* V2IrRh5 (Amm2): MS-B86bl formation energy from the elements -0.5 eV per atom
* AlB2-type yttrium diboride (P6/mmm, hexagonal), Sb dopant on an Y site, site fraction 1/18: PBEsol+SOC mean density of states in a window of roughly ±0.4 eV centred on E_F 0.307 states/eV per atom
* orthorhombic Rh₄ScSn₇ (Amm2, orthorhombic), long dopant–dopant distance: SCAN mean density of states in a window of roughly ±0.4 eV centred on E_F 0.396 states/eV per atom
* Nb2WCN2 (P-6m2), (11-20) surface, 4.4 Å film: r²SCAN+SOC work function φ 4.1 eV
* orthorhombic SnSeTe (Pnma, orthorhombic), (001) slab, film thickness 8.8 Å: PBEsol mean nearest-neighbor separation 2.784 angstrom, vertical distance between the film's topmost and bottommost nuclei 7.703 angstrom, shortest interatomic contact 2.686 angstrom
* monoclinic SrHf₂N₃ (C2/m, monoclinic): r2SCAN unit-cell parameter a 5.681 angstrom, cell length b 11.12 angstrom, cell parameter along the c axis 3.566 angstrom
* tetragonal La₂YSn (P4/mmm, tetragonal): HSE06 elastic constant C33 76.81 GPa, elastic constant C44 39.15 GPa, polycrystalline Poisson's ratio ν (Hill average) 0.245
* monoclinic Cd₃Ga₂GeO₈ (Cm, monoclinic), neutral Cd vacancy (site 2 of 3), 28 atoms per supercell: PBEsol calculated largest energy gap near the Fermi level 0.639 eV, calculated HOMO-LUMO gap 0.015 eV
* orthorhombic HfTiNiSi₃ (Amm2, orthorhombic), (010) slab, film thickness 5.6 Å: PBEsol calculated band-gap energy 0.0 eV
* trigonal CaBiSbO₆ (P312, trigonal): MACE-MPA-0 (machine-learned potential) formation energy from the elements -1.8 eV per atom
* orthorhombic Ti₃AlCu₁₂ (Fmm2, orthorhombic): EAM (force field) cell volume per atom 13 Å^3/atom
* rhombohedral Ag₂RhCl₆ (R3̄, rhombohedral): LDA mean density of states in a window of roughly ±0.4 eV centred on E_F 0.876 states/eV per atom